We ran HSE06 on electrons in PrBO3 (Pnma) and found that its Seebeck coefficient at 300 K (doping 1e+18 per cm³) is -650 μV/K, its Seebeck coefficient at 300 K (doping 1e+19 per cm³) is -452 μV/K, its Seebeck coefficient at 300 K (doping 1e+20 per cm³) is -259 μV/K and its Seebeck coefficient at 300 K (doping 1e+21 per cm³) is -92 μV/K.
When negative charge carriers (e⁻) in La2OS2 (No. 14) is calculated with HSE06+SOC, the Seebeck coefficient at 300 K (doping 1e+18 per cm³) is -641 μV/K, the Seebeck coefficient at 300 K (doping 1e+19 per cm³) is -444 μV/K, the Seebeck coefficient at 300 K (doping 1e+20 per cm³) is -253 μV/K and the Seebeck coefficient at 300 K (doping 1e+21 per cm³) is -94 μV/K.
When negative charge carriers (e⁻) in Sb2S3 (No. 166) is calculated with r2SCAN+SOC (remark: The undoped crystal's own electrons and holes change the coefficient by 10 μV/K or more up to 10¹⁸ per cm³ at 600 K and up to 10¹⁹ at 900 K, and the second set's often at heavier doping and lower temperature too. Those values hang on the gap, and on giving electrons and holes the same relaxation time. r2SCAN usually makes a gap too narrow. HSE06 gives these bands a gap of 0.70 eV), the Seebeck coefficient at 300 K (doping 1e+18 per cm³) is -357 μV/K, the Seebeck coefficient at 300 K (doping 1e+19 per cm³) is -178 μV/K and the Seebeck coefficient at 300 K (doping 1e+20 per cm³) is -60 μV/K.
We ran r2SCAN+SOC on holes in KYO2 (R-3m) and found that its Seebeck coefficient at 300 K (doping 1e+18 per cm³) is 725 μV/K, its Seebeck coefficient at 300 K (doping 1e+19 per cm³) is 528 μV/K, its Seebeck coefficient at 300 K (doping 1e+20 per cm³) is 341 μV/K and its Seebeck coefficient at 300 K (doping 1e+21 per cm³) is 185 μV/K.